Task: estimate the r2SCAN+U result for PbCd2Ni6Te3O18 in P63/m.
Answer: volume 11.3 Å³ per atom